WSnS4 (Pmmn)
functional: rev-vdW-DF2
density of electronic states g(E) within roughly 0.4 eV on either side of the Fermi level: 0.374 states/eV per atom